SrGeS3 (space group P21/c) by r2SCAN+rVV10 -> cell volume per atom 24.7 Å^3/atom
Fe3Rh2Ga3 (space group R3m) by DFT (r2SCAN) -> cell volume per atom 13.1 Å^3/atom